DFT results

## SiO2(101) (α-cristobalite, 4.9 single silanols/nm²), reaction Ga-O-H* + Zr(NMe2)4 → Ga-O-Zr(NMe2)3* + HNMe2 (next cycle's ligand exchange; following O-H* + GaMe3 → O-GaMe2* + CH4 and then O-GaMe2* + H2O → O-GaMe(OH)* + CH4 and then O-GaMe(OH)* + H2O → O-Ga(OH)2* + CH4; the grafted Ga is bonded to one O and one OH of the surface), 1.63 nm² cell
transition-state theory on HSE06-D3(BJ)//r2SCAN+rVV10 with a ωB97M-V cluster correction results
remark: r2SCAN+rVV10 missed its lab check on barriers; a lower path may exist; other bonds change too; the products lie above the transition state; the starting surface has a lower form
log10(kf/s⁻¹) at 100 °C starting from the adsorbed pre-reaction complex: 4.2
log10(kf/s⁻¹) at 200 °C starting from the adsorbed pre-reaction complex: 6.1
log10(kf/s⁻¹) at 300 °C starting from the adsorbed pre-reaction complex: 7.4
log10(kf/s⁻¹) at 400 °C starting from the adsorbed pre-reaction complex: 8.2